Calculated properties

ZnGaInO4, oxygen recoil atom, layered, Ga/Zn ordering, b < a < c, PKA with 2 Ga and 2 Zn nearest neighbours, 182 atoms at 0 K, fired in the [0.08 1 0.03] direction, 40° from the closest bond, track passing 0.6 Å from the O atom 3.2 Å ahead, one simulation of a 17.2 eV kick / r2SCAN molecular dynamics (remark: may be off, as a trajectory didn't conserve energy well) / kinetic energy of the struck atom (at 3.12 fs): 15.80 eV / kinetic energy of the struck atom (at 3.91 fs): 15.02 eV / kinetic energy of the struck atom (at 5.5 fs): 13.07 eV / kinetic energy of the struck atom (at 8.91 fs): 10.79 eV / kinetic energy of the struck atom (at 12.76 fs): 10.50 eV / kinetic energy of the struck atom (at 18.79 fs): 6.33 eV